Calculated properties

| formula | system | method | remark | result |
|---|---|---|---|---|
| clean w-ZnO(101̄0) | etch step PF3(g) → F (on 2 Zn) + PF2 (on 1 O and 1 Zn) (PF3 breaking its P-F bond), 1.34 nm² surface cell | r²SCAN+rVV10 | not checked against measurements; the path starts from an adduct; the saddle covers only a later part of the step | activation barrier (from the start of the path) 0.03 eV; transition-state energy (relative to the separated reactants) -1.56 eV |
| α-quartz SiO2(0001) with 9.7 geminal silanols per nm² | ordered monolayer of the silanetriol C12H28O3Si (O-H* + R-Si(OH)3 → O-Si(OH)2R* + H2O, R = dodecyl), 3.25 molecules per nm², 2 per cell | BEEF-vdW on rev-vdW-DF2 geometries | not checked against measurements; the silanes aren't cross-linked | reaction energy per molecule (from the uncoated surface and the gas, negative if favourable) -0.82 eV |
| gaseous Sb(vinyl)Cl2⁺ | doublet, cation of: dichloro(vinyl)antimony | ωB97X-D3(BJ) | - | zero-point energy 1.206 eV; lowest harmonic wavenumber 73 cm-1; highest harmonic wavenumber 3245 cm-1 |
| Se-site S in free-standing 1T-PtSe₂ single layer | - | HSE06 | a hybrid suits the metal reservoir poorly; not checked against measurements | formation energy when neutral (from α-S and solid Se) 0.09 eV |